DFT results

[PBEsol] Lu2SnN (space group P63/mmc, no. 194): density = 10.84 g/cm³, energy above competing phases = 26 meV/atom, states at Fermi level = 0.28 per eV per atom
[HSE06] Cs2Nd2(SeO3)(TeO3)I4 (space group P21/m): density = 4.37 g/cm³, energy above competing phases = 22 meV/atom
[r²SCAN] zinc orthovanadate (space group Cmce, no. 64): density = 4.91 g/cm³, energy above competing phases = 0 meV/atom, cohesive energy = 4.96 eV/atom; vs measured: density = 5000 kg/m³, or 5 g/cm³
[r2SCAN+rVV10] Ba3La2Ge2Te4 (space group R3m, no. 160): density = 5.76 g/cm³, energy above competing phases = 99 meV/atom, cohesive energy = 4.65 eV/atom, states at Fermi level = 0.33 per eV per atom
[r2SCAN+rVV10] germanium selenide (space group P213, no. 198): density = 5.34 g/cm³, cohesive energy = 3.56 eV/atom; vs measured: GeSe (Pnma): cohesive energy = 642 kJ/mol (heats of formation); GeSe (orthorhombic, Pnma): density = 5.6 g/cm³ (298 K)
[r²SCAN] monoclinic BaBiO3 (space group C2/m): density = 7.90 g/cm³, cohesive energy = 4.56 eV/atom; vs measured: BaBiO3 (orthorhombic): density = 7.88 g/cm³
[r²SCAN] Cu2MnGe (space group I4/mmm): density = 8.03 g/cm³, energy above competing phases = 77 meV/atom, cohesive energy = 3.74 eV/atom, states at Fermi level = 0.33 per eV per atom
[r²SCAN] CaYO2F (space group R3m): density = 3.92 g/cm³, cohesive energy = 6.20 eV/atom